{"formula": "orthorhombic Pd2WTi3", "sg": "Cmmm", "case": "at 1.5 GPa", "xc": "PET-MAD-S 1.6 (machine-learned potential)", "frequency of the lowest Γ-point optical mode (negative values denote imaginary frequencies) [1/cm]": 103.2}
{"formula": "InGa3N3As", "sg": "P3m1", "xc": "DFT (PBEsol)", "V/N [Å³ per atom]": 15}
{"formula": "tetragonal GaAu3Ba", "sg": "I4mm", "xc": "SevenNet-l3i5 (machine-learned potential)", "remark": "without LO-TO splitting", "top zone-centre optical mode [1/cm]": 152}
{"formula": "orthorhombic Ga2BP3", "sg": "Cmc21", "xc": "DFT (PBEsol)", "εs": 12}
{"formula": "trigonal Ba3STe2", "sg": "P-3m1", "xc": "DFT (PBEsol)", "static refractive index n(0) averaged over directions": 2.446}
{"formula": "monoclinic Ta2NiS2O4", "sg": "Cm", "xc": "DFT (PBEsol)", "remark": "doubtful", "electron spin polarization in an energy window around EF [%]": -13.37, "maximum zone-centre vibrational frequency of the computational cell [1/cm]": 803.4}
{"formula": "tetragonal Ga4InIrY", "sg": "P4/mmm", "xc": "MS1", "N(E) within ~0.2 eV of EF [states/eV per atom]": 0.270}
{"formula": "orthorhombic Al2Ga2N3As", "sg": "Pmm2", "xc": "DFT (r2SCAN)", "density ρ [g cm⁻³]": 4.862, "mean nearest-neighbour (NN) spacing [Å]": 1.999, "unit-cell edge length a [Å]": 3.348, "unit cell dimension b [Å]": 3.372, "lattice constant c [Å]": 9.389, "N-site bond length averaged over the 4 nearest neighbours [Å]": 1.967}